At the rev-vdW-DF2 level, an adlayer of atomic P on Ru(0001) (1.02 nm² cell) shows a φ (coverage 7.9 nm⁻²) of 5.54 eV, a mean net charge per adsorbate from Bader analysis, coverage 7.9 per nm² of -0.03 e, a φ (coverage 9.8 nm⁻²) of 5.52 eV, a mean net charge per adsorbate from Bader analysis, coverage 9.8 per nm² of -0.01 e, a φ (coverage 11.8 nm⁻²) of 5.42 eV and a mean net charge per adsorbate from Bader analysis, coverage 11.8 per nm² of 0.01 e.
At the rev-vdW-DF2 level, an adlayer of atomic Pt on Pt(111) (surface cell area 1.29 nm²) shows a φ (coverage 0.8 nm⁻²) of 5.64 eV, a mean net charge per adsorbate from Bader analysis, coverage 0.8 per nm² of -0.04 e, a φ (coverage 14.8 nm⁻²) of 5.93 eV, a mean net charge per adsorbate from Bader analysis, coverage 14.8 per nm² of -0.05 e, a φ (coverage 16.3 nm⁻²) of 5.76 eV and a mean net charge per adsorbate from Bader analysis, coverage 16.3 per nm² of -0.04 e.
According to r2SCAN+rVV10, epitaxial Ti strained to the in-plane lattice of Ta(100) (1 ML) has a surface work function of 3.36 eV, a d_min(first layer–Ta_sub) of 2.77 Å, a first-layer Bader charge per atom of 0.61 e, a surface-layer spin moment per atom, magnitude, from Hirshfeld analysis of 0.00 μB and a d-band centre of the outermost atomic layer, referenced to the Fermi energy of 1.21 eV.
At the r2SCAN+rVV10 level, pseudomorphic Al on Au(111) (2 monolayers) shows a surface work function of 4.13 eV, a d_min(first layer–Au_sub) of 2.66 Å, a first-layer Bader charge per atom of 0.91 e and a surface-layer spin moment per atom, magnitude, from Hirshfeld analysis of 0.00 μB.
At the RPBE on rescaled r2SCAN geometries level, a freestanding 1.75 nm thick membrane with (0001) surface orientation, made of molybdenum phosphide (P-6m2, no. 187) (11 atomic layers, Mo-terminated on both sides, ordered O adlayer of 5.5 atoms/nm² on the top surface) (remark: this method missed its lab check on elements' work functions) shows a (Φ_top + Φ_bottom)/2 of 4.27 eV.
At the RPBE on rescaled r2SCAN geometries level, a freestanding 3.1 nm thick membrane with (111) surface orientation, made of gold (Fm-3m, no. 225) (thickness of 13 atomic planes) (remark: this method missed its lab check on elements' work functions) shows a Φ of 4.96 eV.
At the rev-vdW-DF2 level, C2H5 adsorbed on Al/Ir-terminated IrAl(110) (surface cell area 1.02 nm²) shows a φ (coverage 6.8 nm⁻²) of 4.20 eV, a mean net charge per adsorbate from Bader analysis, coverage 6.8 per nm² of -0.24 e, a φ (coverage 7.8 nm⁻²) of 4.36 eV, a mean net charge per adsorbate from Bader analysis, coverage 7.8 per nm² of -0.23 e, a φ (coverage 8.8 nm⁻²) of 4.10 eV and a mean net charge per adsorbate from Bader analysis, coverage 8.8 per nm² of -0.25 e.
At the r2SCAN on rescaled PBEsol geometries level, an unsupported nanowire of diameter 0.61 nm with its axis along [110], made of cobalt (Fm-3m, no. 225) (7-atom repeat unit) (remark: this method missed its lab check on elements' work functions) shows a Φ of 4.29 eV.
According to RPBE on rescaled r2SCAN geometries, a free-standing 0.57 nm diameter [010] nanowire of TiSi2 (Fddd) (with a the shortest axis and c the longest, 15 atoms per repeat, as Ti5Si10) (remark: this method missed its lab check on elements' work functions; partly reconstructed from the ideal cut; counted from a Fermi level inside its gap) has a Φ of 4.34 eV.
According to r2SCAN+rVV10, a full inhibitor layer of methanethiol (bound by MeSH → CH3S* + ½ H2) on bare molybdenum(110) (in-plane cell area 1.54 nm², areal density of 7.8 molecules/nm²) (remark: its electronic state is in doubt) has a workfunction of 2.42 eV.
At the rev-vdW-DF2 level, N(CH3)2 adsorbed on Ni/Si-terminated NiSi(111) (surface cell area 1.16 nm²) shows a φ (coverage 0.9 nm⁻²) of 4.46 eV, a mean net charge per adsorbate from Bader analysis, coverage 0.9 per nm² of -0.72 e, a φ (coverage 1.7 nm⁻²) of 4.13 eV, a mean net charge per adsorbate from Bader analysis, coverage 1.7 per nm² of -0.73 e, a φ (coverage 2.6 nm⁻²) of 3.89 eV and a mean net charge per adsorbate from Bader analysis, coverage 2.6 per nm² of -0.75 e.
According to r2SCAN+rVV10, one Li adatom on unsupported graphene with a hexagonal hexavacancy, one whole carbon ring taken out (adsorption site, 66-atom periodic sheet) has a work function on the side with the atom of 4.35 eV.
At the r2SCAN+rVV10 level, epitaxial Re strained to the in-plane lattice of Cu(110) (2 ML) shows a surface work function of 5.09 eV, a d_min(first layer–Cu_sub) of 2.64 Å, a first-layer Bader charge per atom of 0.06 e, a surface-layer spin moment per atom, magnitude, from Hirshfeld analysis of 0.00 μB and a d-band centre of the outermost atomic layer, referenced to the Fermi energy of -1.22 eV.
At the RPBE//r2SCAN+rVV10 level, initially bare cubic TaN(100), after adsorbing 5.2 F per nm² (0.77 nm² cell) (remark: r2SCAN+rVV10's magnetism here may be an artefact; the starting surface has a lower form) shows an electron work function of 5.22 eV and a Δφ vs. the unmodified surface of 2.28 eV.
According to rev-vdW-DF2, an adlayer of Cp on Al/Rh-terminated RhAl(110) (1.77 nm² cell) has a φ (coverage 4.0 nm⁻²) of 4.09 eV and a mean net charge per adsorbate from Bader analysis, coverage 4.0 per nm² of -0.50 e.
According to rev-vdW-DF2, an adlayer of Me-amd on Si-terminated NiSi2(111) (1.15 nm² cell, Me-amd: N,N'-dimethylacetamidinate) has a φ (coverage 3.5 nm⁻²) of 1.73 eV, a mean net charge per adsorbate from Bader analysis, coverage 3.5 per nm² of -0.94 e, a φ (coverage 4.3 nm⁻²) of 1.97 eV and a mean net charge per adsorbate from Bader analysis, coverage 4.3 per nm² of -0.90 e.